Calculated properties

- wurtzstannite Cu₂MnGeS₄: r2SCAN meta-GGA bulk modulus B0 77 GPa